| Formula | Symmetry | Functional | Formation energy [eV/atom] |
|---|---|---|---|
| CrNi₆Rh₂ | C2/m | r2SCAN | 0.01 |
| Ir₂ZnAl | P4/mmm | r2SCAN | -0.68 |